Calculated properties

Q: What does r2SCAN give for the (113) surface plane of Rh₂Os₃NiTa₂ (space group P4̄m2) (spin polarisation off)?
A: The surface energy is 3.0 J/m2.

Task: estimate the r2SCAN+U result for the (010) surface plane of rhodium orthovanadate (RhVO₄) (space group Cmcm).
Answer: surface energy 1.3 J/m2

Q: What does r2SCAN+rVV10 give for antifluorite disodium oxide?
A: The density is 2.53 g/cm³, the energy above competing phases is -402 meV/atom and the cohesive energy is 3.11 eV/atom.
Experiment gives Na2O (Fm-3m) a density of 2.395 g/cm³ and a cohesive energy of 210.3 kcal/mol (experimental atomization energy per formula unit).

Task: estimate the PBEsol result for the neutral V_Pt defect in Pt₅₀Cs (space group I4/m).
Answer: energy of a vacancy of the most electronegative element -0.74 eV and change of the net moment by a vacancy 0.00 μB